DFT results

According to r²SCAN+rVV10, BaZnBiAs (space group I4/mmm) has a formation energy from the elements of -0.8 eV atom⁻¹. According to r²SCAN0, Ba23Sr8PdO32 (space group P4/mmm) has a formation energy from the elements of -2.7 eV atom⁻¹. According to r2SCAN, V8Cr (space group I4/mmm) has a calculated density of 6.45 g/cm³, an E_coh of 4.53 eV atom⁻¹ and a D(EF) of 1.27 per eV per atom. According to r²SCAN+U, Cu7MnCr8O32 (space group P-1) (remark: the magnetic order is undecided) has a maximum on-site magnetic moment of 4.09 μB, a magnetisation μ0M of 0.00 T and an energy advantage of parallel spin alignment over the best alternative arrangement of -3 meV per magnetic atom. At the r2SCAN level, ErCoSn (space group Pnma) shows a r.m.s. velocity on the Fermi surface of 1.90 10⁵ m/s, an ωp,a of 1.42 eV, a b-axis plasma frequency of 1.60 eV and an intraband plasma frequency for c-axis polarisation of 1.56 eV. At the RPBE level, a (010)-oriented Y5Sb4Se surface (space group Immm) shows a RPBE ΔE_ads(*N) of 0.47 eV. At the r2SCAN level, Cu2HgSiTe3Se (space group Cm) shows a calculated density of 6.39 g/cm³, a signed distance to the hull of all other phases (positive above) of 26 meV/atom and an E_coh of 2.97 eV atom⁻¹. According to r2SCAN, a (112)-oriented ErIrGa surface (space group Pnma) has a surface energy per unit area of 1.5 J/m2. According to r2SCAN, Mg32Pt16GaSn15 (space group Fmm2) has a net spin moment of 0.0 μB/atom. According to r2SCAN, Ni2Pt3 (space group P-1) (nonmagnetic calculation) has a computed energy gap of 0.0 eV. According to r²SCAN+rVV10, ScGa(BO3)2 (space group R-3) has a bulk modulus B of 199 GPa. At the r2SCAN level, the (001) surface of Ba2V3O9 (space group P21) shows a surface energy per unit area of 0.6 J/m2. At the a learned potential, on slabs that it relaxed and DFT didn't level, SmFe2Co2B (space group Cmm2) (face: (0 0 1)) shows an average surface energy of the equilibrium crystal shape from slabs relaxed with a machine-learned potential rather than DFT of 2.36 J/m2, a Wulff area fraction of the main facet family from slabs relaxed with a machine-learning potential but not with DFT of 24 %, a flatness of the Wulff construction from slabs optimized with a machine-learned interatomic potential and not with DFT of 1, a Wulff shape elongation (MLIP-relaxed slabs, no DFT relaxation) of 1.005, a sphericity Ψ of the Wulff construction from slabs optimized with a machine-learned interatomic potential and not with DFT of 0.98 and a relative area of the {001} form in the equilibrium morphology (slabs optimised with a machine-learning force field, not by DFT) of 7 %. According to r2SCAN, a (100)-oriented IrPS surface (space group P213) has a VBM depth below vacuum of 5.2 eV. According to r2SCAN, CaPd3Cu2 (space group P6/mmm) has a formation energy from the elements of -0.4 eV atom⁻¹. According to HSE06, CdIn3AsTe4 (space group P1) has a computed smallest direct gap of 1.35 eV. At the r²SCAN+rVV10 level, Nd2InTe (space group Cmcm) shows a formation energy from the elements of -1.2 eV atom⁻¹. At the PET-MAD, by classical dynamics at 300 K level, NiPt3Si4 (space group P21/m) (temperature: 1600) shows an αL(300 K) from MD with a universal MLIP of 10.2 10⁻⁶/K. At the LDA level, a (211)-oriented L10 TiGa surface shows a work function φ of 4.3 eV. According to r²SCANh, Sc16Mo7PoO48 (space group Fmmm) has a computed electronic band gap Eg with SOC included of 2.67 eV, a calculated density of 4.67 g/cm³ and a signed distance to the hull of all other phases (positive above) of 59 meV/atom. At the r2SCAN level, IrSi7O16 (space group C2) (remark: without LO-TO splitting) shows an ω_max(Γ) of 1243 1/cm. At the r²SCAN+rVV10 level, ordered Mg0.8Hg0.2Se (space group R3m) shows a formation energy from the elements of -1.2 eV atom⁻¹. At the a hydrogen-like model (on r²SCAN+rVV10's band mass) level, Na at an interstitial site in MgHg2S3 (space group Imm2) (remark: a hydrogen-like estimate) shows a depth of the donor charge transition level from the CBM of 0.01 eV and a depth of the deepest CTL from the closest band edge of 0.01 eV. At the r²SCAN+rVV10 level, HgCdSeS (space group R3m) shows a net spin moment of 0.0 μB/atom.